Simulation summary

According to DFT-PBEsol, SrCaPt₃Cu (R3m, rhombohedral) has a mean density of states in a window of roughly ±0.4 eV centred on E_F of 0.481 states/eV per atom, a highest Γ-point phonon frequency of the simulation cell of 226.3 cm^-1 and an alloy formation enthalpy from the R3̄m parent compounds Ca₂Pt₃Cu and Sr₂Pt₃Cu of 8.213 meV per atom.
At the optB86b-vdW level, HfZrMg₁₀ (C2/m, monoclinic) shows a mean density of states in a window of roughly ±0.4 eV centred on E_F of 0.658 states/eV per atom and an alloy formation enthalpy from the Cmmm parent compounds HfMg₅ and ZrMg₅ of 0.303 meV per atom.
According to DFT-PBEsol, BaScSb (P4/nmm) (remark: doubtful: the average over energy may be far from the value at the Fermi level itself, and can even change the other way) has a mean density of states in a window of roughly ±0.4 eV centred on E_F of 1.353 states/eV per atom.
At the DFT-r2SCAN level, Lu2MnNi3Ge4 (C222) (remark: doubtful: a missing or small moment may come from starting with too little spin, or none) shows a mean density of states in a window of roughly ±0.4 eV centred on E_F of 0.554 states/eV per atom, a Hill shear modulus of 64.89 GPa, an E_VRH of 168.2 GPa, a highest Γ-point phonon frequency of the simulation cell of 336.7 cm^-1 and an alloy formation enthalpy from the I4/mmm parent compounds LuMn₂Ge₂ and LuNi₂Ge₂ of 67.05 meV per atom.
According to DFT-PBEsol, ω-Nb (P6/mmm) has a mean density of states in a window of roughly ±0.4 eV centred on E_F of 0.996 states/eV per atom and a highest Γ-point phonon frequency of the simulation cell of 247.9 cm^-1.
According to DFT-HSE06, Zr₃NbN₄ (Pm3̄m, cubic) has a mean density of states in a window of roughly ±0.4 eV centred on E_F of 0.367 states/eV per atom and a highest Γ-point phonon frequency of the simulation cell of 535.8 cm^-1.
According to HSE03, W₂TiMoSe₈ (Pmm2, orthorhombic) has a mean density of states in a window of roughly ±0.4 eV centred on E_F of 0.231 states/eV per atom.
According to DFT-PBEsol, Sc₈Zr₂ZnHg (I4/mmm, tetragonal) has a mean density of states in a window of roughly ±0.4 eV centred on E_F of 1.351 states/eV per atom, a Hill shear modulus of 35.36 GPa, an E_VRH of 90.45 GPa, a highest Γ-point phonon frequency of the simulation cell of 223.7 cm^-1, an alloy formation enthalpy from the P4/mmm parent compounds Sc₄ZrZn and Sc₄ZrHg of 4.819 meV per atom and a Poisson's ratio (Voigt–Reuss–Hill average) of 0.279.
According to DFT-PBEsol, Ca₂CuPt₃ (R3̄m, rhombohedral) has a mean density of states in a window of roughly ±0.4 eV centred on E_F of 0.503 states/eV per atom, a Hill shear modulus of 58.15 GPa, an E_VRH of 152.2 GPa, a highest Γ-point phonon frequency of the simulation cell of 248.3 cm^-1, a Poisson's ratio (Voigt–Reuss–Hill average) of 0.308 and a v_L (polycrystal) of 4.290 km s⁻¹.
At the rev-vdW-DF2 level, Zr6C5 (C2/m) (on the lattice of Ti6C5) shows a mean density of states in a window of roughly ±0.4 eV centred on E_F of 0.257 states/eV per atom.
According to DFT-HSE06, Zr₄Sc₂C₃ (C2/m, monoclinic) has a mean density of states in a window of roughly ±0.4 eV centred on E_F of 0.443 states/eV per atom, a highest Γ-point phonon frequency of the simulation cell of 587.2 cm^-1 and an alloy formation enthalpy from the R3̄m parent compounds Sc₂C and Zr₂C of 11.12 meV per atom.
According to HSEsol, Ru₃Zn₂Ge (P2/m, monoclinic) has a mean density of states in a window of roughly ±0.4 eV centred on E_F of 0.740 states/eV per atom.